hexagonal SZr2 (P6_3/mmc), under 2.5 GPa pressure | HSE06 hybrid DFT | calculated band gap 0.00 eV
rhombohedral manganese(II) hexafluorotitanate (R-3) | HSE06 hybrid DFT | calculated band gap 3.98 eV